Simulation summary

With LAK on r2SCAN geometries, we obtain for an In atom (bonded to 4 O; 3.01 Å from the defect) at an O vacancy holding one H (charge +1; as H on metal; the missing O was bonded to 2 In and 2 Zn; nearest metals Zn at 2.2 Å, Zn at 2.3 Å, In at 2.3 Å, In at 2.6 Å and In at 3.0 Å) in amorphous In-Zn-O with In:Zn = 2:1 (remark: such values missed their lab check, which had only other elements; a learned potential made the glass) a ¹¹⁵In C_Q of -208 MHz.

With LAK on r2SCAN geometries, we obtain for an In atom (bonded to 6 O; to 5 O without the defect; 3.85 Å from the defect) at interstitial H (charge -1; as H on metal; nearest metals Ga at 1.6 Å, In at 2.5 Å, In at 2.8 Å, In at 3.0 Å and Ga at 3.2 Å) in amorphous In-Ga-O with In:Ga = 2:1 (remark: such values missed their lab check, which had only other elements; a learned potential made the glass; usually not the lowest form at this charge) a ¹¹⁵In C_Q of 164 MHz.

Calculations on an In atom (bonded to 4 O; 2.73 Å from the defect) at interstitial H (charge +1; as a hydroxyl; nearest metals Ga at 2.4 Å, In at 2.6 Å, In at 2.7 Å, In at 2.9 Å and In at 3.1 Å) in amorphous In-Ga-O with In:Ga = 3:1 with r²SCAN (remark: such values missed their lab check, which had only other elements; a learned potential made the glass) yield a ¹¹⁵In C_Q of 221 MHz and a quadrupolar asymmetry parameter ηQ of 0.67.

With r²SCAN, we obtain for an In atom (bonded to 6 O; 3.71 Å from the defect) at an O vacancy with one H 2.8 Å away (charge -1; as H on metal; the missing O was bonded to 2 In and 1 Zn; the metals nearest to the vacant site are In at 1.8 Å, Zn at 1.9 Å, In at 2.5 Å, Zn at 2.7 Å and In at 3.6 Å) in amorphous In-Zn-O with In:Zn = 5:1 (remark: such values missed their lab check, which had only other elements; a learned potential made the glass; it may ionize in a larger cell; metals trap two of the electrons, and in HSE06 such forms are almost never as stable as charge +1) a ¹¹⁵In C_Q of -228 MHz and a quadrupolar asymmetry parameter ηQ of 0.17.

With HSE06 on r2SCAN geometries, we obtain for an In atom (bonded to 5 O; 2.91 Å from the defect) at an O vacancy holding two H (charge 0; as two H on metals; the missing O was bonded to 3 In; nearest metals In at 2.1 Å, In at 2.2 Å, In at 2.2 Å, In at 3.0 Å and In at 3.4 Å) in amorphous InGaZnO_x (In/Ga/Zn molar ratio 4/1/1) (remark: such values missed their lab check, which had only other elements; a learned potential made the glass; the sign means little, as η is near 1) a ¹¹⁵In C_Q of 174 MHz.